C substituting for N near the Si3N4/GaN interfaces on both polar faces, 3.9 Å deep in GaN, interface 1, Ga-face (0001) GaN/Si3N4 by HSE06 (remark: one site in one model; shallow levels aren't counted) => most stable defect charge state with the Fermi energy at the valence-band maximum of GaN 0.00 e, charge state with the lowest formation energy for EF at the CBM of GaN -1 e
N vacancy with added H and F near the interface of Al2O3 on GaN(0001), 1.5 Å deep in GaN, interface 1, Ga-face (0001) GaN/Al2O3 by HSE06 (remark: one site in one model; shallow levels aren't counted; its depth differs with its charge) => most stable defect charge state with the Fermi energy at the valence-band maximum of GaN 3 e, charge state with the lowest formation energy for EF at the CBM of GaN -1 e